Simulation summary

## Q³ α-cristobalite SiO2(101) surface (4.9 SiOH nm⁻²), band of the O-H stretch of OH bonded to Hf (the highest in wavenumber of 3 such; one mode per cell) at the reacting site before the step Hf-O-H* + GaMe3 → Hf-O-GaMe2* + CH4 (earlier: HfCl4 binds at O-H and loses Cl as HCl, then H2O replaces the grafted group's Cl with OH, releasing HCl (three times)), slab model with a cell area of 1.6 nm²
r²SCAN+rVV10 results
remark: not checked against measurements
infrared intensity (per cell, field normal to the surface): 100 km/mol

## Be atom occupying an Ta site in amorphous Ta40W35Si25, site average
PBEsol on r²SCAN geometries results
remark: not checked against measurements; a learned potential made the glass; only 2 sites gave a value; sites were chosen for an easy hop of the host's atom
binding energy to a neighbouring Ta vacancy (positive if they attract): -0.13 eV
barrier to hop into a neighbouring Ta vacancy: 0.24 eV
activation energy of the vacancy hop relative to Ta's own (barrier difference less binding): -0.51 eV

## Be-doped rock-salt MgO (6 Be replacing Mg in 16 formula units), one SQS supercell relaxed to zero stress, P1 symmetry, pseudocubic a ≤ b ≤ c
r²SCAN+rVV10 results
remark: not checked against measurements; the rock-salt cell is probably only metastable; the rock-salt cell is far from its ideal form; includes local shifts around the defects
mean polar displacement of Mg along a: 0.001 Å
mean polar displacement of Mg along c: 0.056 Å
ionic polarization from formal charges: 18.1 μC/cm²

## O-vacancy defect near the interface of an amorphous Al2O3 film on amorphous SiO2, a-Al2O3 side of interface 1, d = 5.2 Å
HISS results
remark: one site in one model; a metastable level in HSE06; the glass itself may hold the carrier; includes a wider rearrangement of the stack; the carrier is trapped on other atoms nearby; a lower structure may be missing; the same calculation in HSE06 missed its lab check
transition level above valence band of amorphous Al2O3 (+2/+1): 5.58 eV

## cristobalite-like GeSe2 (I-42d), interstitial Mo
r²SCAN+rVV10 with HSE06 band edges results
remark: a lower state may be missing; such peaks were too low in GaN
emission peak if radiative (hole capture at charge 0): 1.12 eV

## an extra Pb atom in hydrogenated amorphous silicon nitride (SiN:H) with 20% H, mean over cells' lowest sites
DD-PBE0 on r²SCAN geometries results
remark: not checked against measurements; the glass is a bond-switching model; the guest binds to a flaw of the glass in some cells
transition level above valence band (+4/+2): 0.88 eV
transition level above valence band (+2/0): 2.88 eV

## amorphous multicomponent oxide with In, Ga and Zn cations in a mole ratio of 3:1:1, Zn atom (bonded to 4 O at 2.00 to 2.08 Å), quenched sample no. 7, free of defects
r²SCAN with semicore states results
remark: such values missed their lab check; a learned potential made the glass
quadrupole coupling C_Q of ⁶⁷Zn: 21.5 MHz

## cubic Y2O3 (Ia-3), F on O's site next to Si on Y's site, charge -2, C1 symmetry, local vibrational mode: the highest of 2 found about its light atoms, mainly a stretch of O-Si
r2SCAN results
remark: its lab check passed, but had no case like this; the structure may be metastable in r2SCAN
isotope shift of the harmonic wavenumber (³⁰Si in place of ²⁸Si at the defect's Si): -3.8 cm-1

## clean GaN(11-20) slab, reaction Si2H6(g) → SiH3* + SiH3* (dissociative adsorption; SiH3 goes to the N atom and SiH3 to the Ga atom) at two bonded surface atoms (bare Ga and bare N), computational cell spanning 1.14 nm^2
RPBE//r²SCAN+rVV10 results
remark: not checked against measurements
reaction energy (from the separated reactants to the product): -0.97 eV

## initially bare 4H-SiC(11-20) slab + 14.9 S nm⁻², in-plane supercell area: 1.07 nm2
r²SCAN+rVV10 results
remark: a rebuilt layer, which a real surface needn't reach; from a provisional projection
mean ICOHP of the intact back bonds to Si before the modification (surface C bonded to 1 S of the added atoms): -8.77 eV
mean ICOHP of the intact back bonds to Si after the modification (surface C bonded to 1 S of the added atoms): -6.48 eV

## extra Ge atom in porous organosilicate glass (SiCOH) with two methyl groups to three Si, total cell charge 0, mean over cells of the lowest-energy site
r²SCAN+rVV10 on r²SCAN geometries results
remark: not checked against measurements; the glass is a bond-switching model
solution energy (against bulk Ge): 1.77 eV
solution energy (against a free Ge atom): -2.29 eV

## Ag at the Σ7 (0001) twist GB in hcp Ru, solute at its minimum-energy site, area per solute 1.33 nm²
r2SCAN results
shortest Ag-Ru distance from the solute: 2.52 Å
Bader charge of the Ag solute: -0.11 e
Voronoi volume of the Ag solute: 15.2 Å³